Computed values

Calculations on Na2Cu4S3 [C2/m, No. 12] (+2.4% biaxial strain parallel to (010)) with DFT-HSE06 yield a calculated smallest direct gap of 0.606 eV.